{"formula": "gas-phase reaction GaCl2(hfac) → GaCl2 + hfac", "case": "hfac: hexafluoroacetylacetonato", "xc": "PBE0-D3(BJ)", "Ga-O distance to the leaving ligand in the reactant [Å]": 1.916, "total Wiberg-Mayer bond order to the leaving ligand": 0.94, "Bader charge on the leaving ligand in the reactant [e]": -0.66, "electronic dissociation energy to unrelaxed fragments [kJ/mol]": 467}
{"formula": "gas-phase reaction GaCl(OH)2 → GaCl(OH) + OH", "xc": "PBE0-D3(BJ)", "Ga-O distance to the leaving ligand in the reactant [Å]": 1.755, "total Wiberg-Mayer bond order to the leaving ligand": 0.89, "relaxed force constant of the bond that breaks [N/m]": 412, "Bader charge on the leaving ligand in the reactant [e]": -0.60, "electronic dissociation energy to unrelaxed fragments [kJ/mol]": 422}
{"formula": "gas-phase reaction GaF(OH)2 → GaF(OH) + OH", "xc": "PBE0-D3(BJ)", "Ga-O distance to the leaving ligand in the reactant [Å]": 1.753, "total Wiberg-Mayer bond order to the leaving ligand": 0.90, "relaxed force constant of the bond that breaks [N/m]": 418, "Bader charge on the leaving ligand in the reactant [e]": -0.60, "electronic dissociation energy to unrelaxed fragments [kJ/mol]": 422}